First-principles data

* β-Si3N4(0001) with 6.0 × 10¹⁴ cm⁻² OH and 6.0 × 10¹⁴ cm⁻² NH, MoO2Br2 adsorbed, 1.50 nm² cell, gas at 10 Pa: transition-state theory on optB88-vdW//r²SCAN+rVV10 (remark: not checked against measurements; the slab has a lower form) log10 of the equilibrium fractional coverage by the intact molecule at 250 °C, ignoring reactions -6.7
* bare W(110) slab, tetrakis(dimethylamido)hafnium adsorbed on a full inhibitor layer of 1,2,4-triazole (bound by triazole → C2H3N3*; 2.7 per nm²), less one molecule per cell,, 1.48 nm² cell, gas at 10 Pa: transition-state theory on rev-vdW-DF2//r²SCAN+rVV10 (remark: not checked against measurements; with estimated vibrations) log10 of the equilibrium fractional coverage by the intact molecule at 250 °C, ignoring reactions -3.0
* wurtzite CoO(0001) with 5.7 bridging OH per nm² (a model of native cobalt oxide), H2 adsorbed, 1.40 nm² cell, gas at 10 Pa: transition-state theory on r²SCAN+rVV10 (remark: not checked against measurements) log10 of the equilibrium fractional coverage by the intact molecule at 250 °C, ignoring reactions -7.7
* bare Ru(0001) slab, HfCl4 adsorbed on a full inhibitor layer of hexafluoroacetylacetone (enol) (bound by Hhfac → C5HO2F6* + ½ H2; 2.5 per nm²), less one molecule per cell,, 1.57 nm² cell, gas at 10 Pa: transition-state theory on rev-vdW-DF2//r²SCAN+rVV10 (remark: not checked against measurements; with estimated vibrations) log10 of the equilibrium fractional coverage by the intact molecule at 250 °C, ignoring reactions 0.0
* bare TiN(100), tricarbonyl(trimethylenemethane)ruthenium adsorbed on a full inhibitor layer of ethanethiol (bound by EtSH → C2H5S* + ½ H2; 5.0 per nm²), 1.78 nm² cell, gas at 10 Pa: transition-state theory on r²SCAN+rVV10 (remark: not checked against measurements; its electronic state is in doubt; with estimated vibrations) log10 of the equilibrium fractional coverage by the intact molecule at 250 °C, ignoring reactions -10.4
* amorphous Al2O3 with 7.2 OH/nm², bis(ethylcyclopentadienyl)ruthenium adsorbed on a full inhibitor layer of (dimethylamino)trimethylsilane (bound by SiMe3(NMe2) + H* → SiC3H9* + C2H7N; 2.7 per nm²), less one molecule per cell,, 1.11 nm² cell, gas at 10 Pa: transition-state theory on HSE06-D3(BJ)//r²SCAN+rVV10 (remark: not checked against measurements; one patch of a glass that a learned potential made; the slab has a lower form; with estimated vibrations) log10 of the equilibrium fractional coverage by the intact molecule at 250 °C, ignoring reactions -5.1
* amorphous SiO2 with 4.1 OH/nm², tetrakis(dimethylamido)molybdenum adsorbed, 1.45 nm² cell, gas at 10 Pa: transition-state theory on optB88-vdW//r²SCAN+rVV10 (remark: not checked against measurements; one patch of a glass that a learned potential made; the slab has a lower form) log10 of the equilibrium fractional coverage by the intact molecule at 250 °C, ignoring reactions -1.1
* hydroxylated m-ZrO2(-111) with 4.5 bridging OH/nm², bis(ethylcyclopentadienyl)ruthenium adsorbed on a full inhibitor layer of (dimethylamino)trimethylsilane (bound by SiMe3(NMe2) + H* → SiC3H9* + C2H7N; 3.0 per nm²), 1.33 nm² cell, gas at 10 Pa: transition-state theory on optB88-vdW//r²SCAN+rVV10 (remark: not checked against measurements; with estimated vibrations) log10 of the equilibrium fractional coverage by the intact molecule at 250 °C, ignoring reactions -7.9
* amorphous HfO2 with 6.7 OH/nm², (cyclopentadienyl)tris(dimethylamido)hafnium adsorbed on a full inhibitor layer of 2,2,6,6-tetramethyl-3,5-heptanedione (enol) (bound by Hthd + OH* → C11H19O2* + H2O; 1.7 per nm²), 1.19 nm² cell, gas at 10 Pa: transition-state theory on r²SCAN+rVV10 (remark: not checked against measurements; one patch of a glass that a learned potential made; with estimated vibrations) log10 of the equilibrium fractional coverage by the intact molecule at 250 °C, ignoring reactions -8.7
* amorphous Si2N2O with 1.7 NH2, 3.4 OH and 3.4 NH per nm², (cyclopentadienyl)tris(dimethylamido)hafnium adsorbed, 1.18 nm² cell, gas at 10 Pa: transition-state theory on ωB97M-V//r²SCAN+rVV10 (remark: not checked against measurements; one patch of a glass that a learned potential made; the slab has a lower form) log10 of the equilibrium fractional coverage by the intact molecule at 250 °C, ignoring reactions -6.4
* bare Cu(111) slab, H2O adsorbed on a full inhibitor layer of iodoethane (bound by EtI → C2H5* + I*; 2.7 per nm²), 1.48 nm² cell, gas at 10 Pa: transition-state theory on optB88-vdW//r²SCAN+rVV10 (remark: r2SCAN+rVV10 missed its lab check on layers' densities and losses) log10 of the equilibrium fractional coverage by the intact molecule at 250 °C, ignoring reactions -11.6
* OH-covered Cu2O(100) (5.6 bridging OH per nm²), a model for native Cu oxide, H2O adsorbed on a full inhibitor layer of acetic acid (bound by AcOH + OH* → C2H3O2* + H2O; 5.6 per nm²), 1.43 nm² cell, gas at 10 Pa: transition-state theory on r²SCAN+rVV10 (remark: this method missed its lab check on layers' densities and losses; the reference surface relaxed to a lower form) log10 of the equilibrium fractional coverage by the intact molecule at 250 °C, ignoring reactions -8.2
* bare (100)-oriented Ge surface reconstructed into a p(2×2) pattern of tilted dimers, AsH3 adsorbed, 1.28 nm² cell, gas at 10 Pa: transition-state theory on optB88-vdW//r²SCAN+rVV10 (remark: not checked against measurements) log10 of the equilibrium fractional coverage by the intact molecule at 250 °C, ignoring reactions -5.7
* amorphous WO3 slab with a surface OH density of 4.1 per nm², modeling the native oxide on tungsten, MoO2Cl2 adsorbed on a full inhibitor layer of butanethiol (bound by BuSH + OH* → C4H9S* + H2O; 4.1 per nm²), less one molecule per cell,, 1.46 nm² cell, gas at 10 Pa: transition-state theory on HSE06-D3(BJ)//r²SCAN+rVV10 (remark: not checked against measurements; one patch of a glass that a learned potential made; with estimated vibrations) log10 of the equilibrium fractional coverage by the intact molecule at 400 °C, ignoring reactions -6.4